Simulation summary

Task: estimate the transition-state theory on r2SCAN+rVV10 result for the reaction O-Co(C5H5)* + H2S → O-Co(SH)* + CpH (co-reactant's ligand exchange; following O-H* + CoCp2 → O-Co(C5H5)* + CpH; the grafted Co is bonded to one O and one OH of the surface) on α-cristobalite SiO$_2$(101) with 4.9 Q3 silanols (single Si-OH) per nm² (1.63 nm² supercell) (remark: this method missed its lab check on barriers; a higher saddle may lie on the way; a spin crossing wasn't calculated; the products lie above the transition state; the reference surface isn't in its lowest form).
Answer: log10 of the rate constant of crossing the barrier in s⁻¹ (from the adsorbed state, 100 °C) 4.6, log10 of the rate constant of crossing the barrier in s⁻¹ (from the adsorbed state, 200 °C) 6.3, log10 of the rate constant of crossing the barrier in s⁻¹ (from the adsorbed state, 300 °C) 7.4 and log10 of the rate constant of crossing the barrier in s⁻¹ (from the adsorbed state, 400 °C) 8.2

Q: What does transition-state theory on HSE06-D3(BJ)//r2SCAN+rVV10 give for the reaction Si-H* + BEt3 → Si-BEt2* + C2H6 (ligand exchange on a hydrogen-ended surface) on Si(100)-(2×1) with a monolayer of hydrogen (one H on every dimerized Si) (cell area 1.18 nm²) (remark: not checked against measurements)?
A: The log10 of the rate constant of crossing the barrier in s⁻¹ (from the adsorbed state, 100 °C) is 0.1, the log10 of the rate constant of crossing the barrier in s⁻¹ (from the adsorbed state, 200 °C) is 2.7, the log10 of the rate constant of crossing the barrier in s⁻¹ (from the adsorbed state, 300 °C) is 4.4 and the log10 of the rate constant of crossing the barrier in s⁻¹ (from the adsorbed state, 400 °C) is 5.6.

Task: estimate the transition-state theory on HSE06-D3(BJ)//r2SCAN+rVV10 result for the etch step (*Ge)Si(OH)3 + HF(g) + H2O(g) → *GeH + H2O(g) + SiF(OH)3(g) (HF breaking the last Si-Ge back bond, with H2O as the proton's relay) on Ge(111), with one H on each top Ge atom (1.25 nm² cell) (remark: r2SCAN+rVV10 missed its lab check on barriers).
Answer: log10 of the rate constant of crossing the barrier in s⁻¹ (from the adsorbed state, 25 °C) -9.8, log10 of the rate constant of crossing the barrier in s⁻¹ (from the adsorbed state, 250 °C) -1.0 and log10 of the rate constant of crossing the barrier in s⁻¹ (from the adsorbed state, 600 °C) 3.6

Task: estimate the transition-state theory on r2SCAN+rVV10 result for the ligand transfer F* + Ga(NMe2)3 → NMe2* + GaF(NMe2)2, which hands NMe2 to a top Si atom (originally bonded to 3 N and 1 F) on F/NH-terminated β-Si$_3$N$_4$(0001) (6.0 F/nm², 6.0 NH/nm²) (1.50 nm² supercell) (remark: this method missed its lab check on barriers).
Answer: log10 of the rate constant of crossing the barrier in s⁻¹ (from the adsorbed state, 150 °C) -1.9, log10 of the rate constant of crossing the barrier in s⁻¹ (from the adsorbed state, 250 °C) 0.5 and log10 of the rate constant of crossing the barrier in s⁻¹ (from the adsorbed state, 350 °C) 2.2

Q: What does transition-state theory on RPBE//r2SCAN+rVV10 give for the reaction H* + H* → H2(g) (recombinative desorption) at two top atoms that face each other across a trough (Si-H and Ge-H) on Si(110) surface with H termination (1.25 nm² supercell) (remark: r2SCAN+rVV10 missed its lab check on barriers)?
A: The log10 of the rate constant of crossing the barrier in s⁻¹ (400 °C) is -0.2, the log10 of the rate constant of crossing the barrier in s⁻¹ (600 °C) is 3.2, the log10 of the rate constant of crossing the barrier in s⁻¹ (800 °C) is 5.4 and the log10 of the rate constant of crossing the barrier in s⁻¹ (1000 °C) is 6.9.

Q: What does transition-state theory on rev-vdW-DF2//r2SCAN+rVV10 give for the reaction Cr(CO)6 → Cr(CO)5* + CO (neutral ligand's displacement) on hydroxylated (0001) surface of α-Al$_2$O$_3$ with a bridging OH density of 15.3 nm⁻² (1.37 nm² supercell) (remark: not checked against measurements; the saddle may be that of another motion)?
A: The log10 of the rate constant of crossing the barrier in s⁻¹ (from the adsorbed state, 300 °C) is -0.6 and the log10 of the rate constant of crossing the barrier in s⁻¹ (from the adsorbed state, 400 °C) is 1.5.